First-principles data

| Compound | Space group | System | Theory | Remark | Formation enthalpy [eV] |
|---|---|---|---|---|---|
| Pt$_4$CaSi$_2$ | #136 | neutral platinum-on-silicon antisite, supercell size: 28 atoms, reference: pure elements | DFT-HSE06 | doubtful: it includes the strain energy of another functional's geometry | 1.94 |